Cd2NiO4 (space group P4122), temperature: 600, carriers: holes, doping: 19 | r2SCAN+U | best-to-worst-axis S²σ ratio at 600 K from AMSET, at the hole concentration that maximises the best-axis S²σ 1.2 | ZT_max (p-type, T = 600 K, κph assumed) 0.36 | valence-band deformation potential 1.2 eV | electronic dielectric constant supplied to AMSET 8.1 | static dielectric constant used in AMSET 16.4
Ga3ZnNa2F12 (space group P-1) | r²SCAN | shear modulus μ 34 GPa | tensile modulus 87 GPa
PtZnCu2O4 (space group Cmmm) | r2SCAN+U | shear modulus μ 34 GPa | tensile modulus 96 GPa
Y3AgCuAuTe6 (space group P3m1) | r2SCAN's bands fitted to HSE06's (with spin-orbit coupling) | input bandgap (HSE06+SOC) 0.68 eV
SnAlPt (space group F-43m) | r²SCAN | redness minus yellowness (a* − b*) 31
Ru3Ba4O15 (space group Cmc21) | r²SCAN | bulk elastic modulus 33 GPa
Ba3Li2Te2F4 (space group I4/mmm) | r²SCAN | calculated bandgap energy 3.07 eV
Zn3CuNi5 (space group I4mm) | r²SCAN | crystallographic density Dx 9.04 g/cm3 | decomposition energy ΔEd (compound minus competing phases) 39 meV per atom | cohesion energy 3.64 eV/atom | total DOS at the Fermi energy 0.55 per eV per atom
SnPbTe2 (space group R3m) | r²SCAN | formation enthalpy -0.38 eV/atom
BeP2 (space group P21) | HSE06 | formation enthalpy -0.36 eV/atom
Al5Se8 (space group R-3m) | r2SCAN+rVV10 | bulk elastic modulus 56 GPa
HgCdTe2 (space group P3m1) | r²SCAN | calculated bandgap energy 0.19 eV
BePt9Ir7Si7 (space group R3m) | r²SCAN | net spin moment 0.00 μB/atom
InYS2 (space group R-3m), temperature: 600, bands: hse06, carriers: holes, doping: 19 | phonons at Γ and the response to a field (r2SCAN+rVV10) | static dielectric constant used in AMSET 36.8 | effective phonon energy for polar optical scattering 24 meV
BaAg2O2 (space group I41/amd), carriers: electrons | a thermal average over PBEsol's bands (fitted to HSE06's) | electron conductivity effective mass (HSE06) 0.828 mₑ
CuAuGa2Te4 (space group I-4), temperature: 300 | Boltzmann equation in PET-OMat, on a structure that the potential relaxed and DFT didn't | direction-averaged lattice thermal conductivity at 300 K from the phonon BTE with a machine-learning interatomic potential 1.25 W m⁻¹ K⁻¹ | maximum directional lattice thermal conductivity κ_lat at T = 300 K (BTE with MLIP force constants) 1.28 W m⁻¹ K⁻¹ | lattice thermal conductivity along the least conductive direction at 300 K (BTE, machine-learned potential) 1.18 W m⁻¹ K⁻¹ | ratio of largest to smallest principal lattice thermal conductivity at 300 K from the phonon Boltzmann equation with a machine-learnt potential 1.09 | mean lattice contribution to the thermal conductivity at 300 K with all elements monoisotopic (Boltzmann equation, machine-learnt potential) 1.26 W m⁻¹ K⁻¹ | phonon ⟨Γ/ω⟩ at 300 K (MLIP, BTE) 4.52 %
Co2AlGe2 (space group P4/nmm) | r2SCAN+rVV10 | crystallographic density Dx 7.17 g/cm3 | decomposition energy ΔEd (compound minus competing phases) 171 meV per atom | cohesion energy 4.46 eV/atom | total DOS at the Fermi energy 0.42 per eV per atom
Sn2HgMgP4 (space group I-42m), (100) surface | r2SCAN+rVV10 | E_vac − E_VBM 4.65 eV
Pd5Co (space group Cmmm) | r²SCAN | calculated bandgap energy 0.00 eV
AuAlSiTe4 (space group I-4) | HSE06+D3 | calculated bandgap energy 1.17 eV
BP (space group P63mc) | r2SCAN+rVV10 | calculated bandgap energy 1.48 eV; vs measured: BP (zinc blende, F-43m): band gap 2.0 eV
RuO2H (space group P21) | r²SCAN | net spin moment 0.00 μB/atom
InS (space group R3m) | r2SCAN+rVV10 with independent particles and HSE06's gap, at long wavelengths | long-wavelength birefringence in the independent-particle approximation 0.131 | independent-particle refractive index in the long-wavelength limit 2.57
ScZrTa2N4 (space group P-3m1), (01-11) surface | r²SCAN | surface energy γ 2.08 J/m²
AlYO (space group P4/nmm), (103) surface | r²SCAN | surface energy γ 0.92 J/m²
Si2O3 (space group P-62c) | HSE06 | calculated bandgap energy 5.63 eV
Ba3BN3 (space group P63/m), temperature: 300 | Boltzmann equation in PET-MAD, on a structure that the potential relaxed and DFT didn't | off-diagonal share of the lattice thermal conductivity at 300 K in an MLIP-based BTE calculation 23.64 % | four-phonon scattering fraction for heat-carrying phonons at 300 K (BTE, MLIP) 15.9 % | Λ50 at 300 K (phonon BTE, MLIP) 3.9 nm | κ_lat (a axis, 300 K, MLIP-BTE) 0.87 W m⁻¹ K⁻¹ | b-axis lattice thermal conductivity at 300 K (machine-learned interatomic potential, phonon BTE) 0.87 W m⁻¹ K⁻¹ | κL along c at 300 K (MLIP-BTE) 1.48 W m⁻¹ K⁻¹
Ti3Sc4O12 (space group P-1) | r²SCAN | V/N 10.7 Å3/atom
Cu2Ge (space group P-62m), (10-10) surface | r²SCAN | surface energy γ 0.29 J/m²
BaTiO4BF (space group P1) | r²SCAN | bulk elastic modulus 67 GPa
NiMn3Nb2 (space group P63/mmc) | r²SCAN | largest atom-resolved magnetic moment 2.99 μ_B | Js 0.00 T | absolute spin polarisation at the Fermi level 0.00 % | energy by which FM order is favored over the best competing order -49 meV per magnetic atom
SnGa2ZnP4 (space group Pmn21) | r²SCAN | V/N 21.4 Å3/atom